First-principles data

When Zr3RuB7 (space group Cmcm) is calculated with r²SCAN, the interband part of Im ε(ω) at a photon energy of 3 eV is 15 and the interband part of Im ε(ω) at a photon energy of 5 eV is 9.9.
When Al3NiNb3Si2 (space group P-62m) is calculated with r²SCAN, the interband part of Im ε(ω) at a photon energy of 0.5 eV is 63, the interband part of Im ε(ω) at a photon energy of 0.75 eV is 48, the interband part of Im ε(ω) at a photon energy of 1 eV is 29, the interband part of Im ε(ω) at a photon energy of 1.25 eV is 32, the interband part of Im ε(ω) at a photon energy of 1.5 eV is 49 and the interband part of Im ε(ω) at a photon energy of 2 eV is 16.
We ran r²SCAN on AuPt2Mg3Sc3 (space group P-62m) and found that its interband part of Im ε(ω) at a photon energy of 3 eV is 8.4 and its interband part of Im ε(ω) at a photon energy of 5 eV is 5.1.
When Al9CuSc2 (space group P4/mmm) is calculated with r²SCAN, the interband part of Im ε(ω) at a photon energy of 3 eV is 18 and the interband part of Im ε(ω) at a photon energy of 5 eV is 7.1.
We ran r²SCAN on Ag6Mg6Sr (space group Immm) and found that its interband part of Im ε(ω) at a photon energy of 3 eV is 3.6 and its interband part of Im ε(ω) at a photon energy of 5 eV is 3.1.
When ZnRh2Y (space group Fm-3m) is calculated with r²SCAN, the interband part of Im ε(ω) at a photon energy of 0.5 eV is 11, the interband part of Im ε(ω) at a photon energy of 0.75 eV is 44, the interband part of Im ε(ω) at a photon energy of 1 eV is 32, the interband part of Im ε(ω) at a photon energy of 1.25 eV is 31, the interband part of Im ε(ω) at a photon energy of 1.5 eV is 29 and the interband part of Im ε(ω) at a photon energy of 2 eV is 14.
When PtCuSe4 (space group C2/m) is calculated with r2SCAN+rVV10, the interband part of Im ε(ω) at a photon energy of 0.5 eV is 63, the interband part of Im ε(ω) at a photon energy of 0.75 eV is 54, the interband part of Im ε(ω) at a photon energy of 1 eV is 41, the interband part of Im ε(ω) at a photon energy of 1.25 eV is 37, the interband part of Im ε(ω) at a photon energy of 1.5 eV is 31 and the interband part of Im ε(ω) at a photon energy of 2 eV is 23.
We ran r2SCAN+rVV10 on NiTeS (space group P3m1) and found that its interband part of Im ε(ω) at a photon energy of 0.5 eV is 39, its interband part of Im ε(ω) at a photon energy of 0.75 eV is 46, its interband part of Im ε(ω) at a photon energy of 1 eV is 36, its interband part of Im ε(ω) at a photon energy of 1.25 eV is 31, its interband part of Im ε(ω) at a photon energy of 1.5 eV is 35 and its interband part of Im ε(ω) at a photon energy of 2 eV is 28.